DFT results

CuSiBO4 in I-4 by r2SCAN+U => incompressibility 138 GPa
TlPbO3 in R-3 by DFT (r2SCAN) => incompressibility 113 GPa